DFT results

Ba2CdGe2O7 (P-421m) by r2SCAN meta-GGA -> electrons per atom (filled shells, Ge 4p) 1.0, band centre from the valence band top (filled shells, Ge 4p) -3.25 eV, electrons per atom (filled shells, O 2p) 5.2, band centre from the valence band top (filled shells, O 2p) -1.61 eV
V3Mo3Fe (P2_1/m, monoclinic) by r2SCAN meta-GGA -> electrons per atom (filled shells, V 3d) 3.9, band centre from the Fermi level (filled shells, V 3d) -1.77 eV, electrons per atom (filled shells, Mo 4d) 5.3, band centre from the Fermi level (filled shells, Mo 4d) -2.65 eV, electrons per atom (filled shells, Fe 3d) 6.7, band centre from the Fermi level (filled shells, Fe 3d) -2.71 eV